Computed values

La5Bi4Sb [I4/m] by r2SCAN+rVV10 -> plasma energy ħω_p 1.02 eV, r.m.s. Fermi speed 4.26 ×10⁵ m/s, product of resistivity and mean free path 209 ×10⁻¹⁶ Ω m²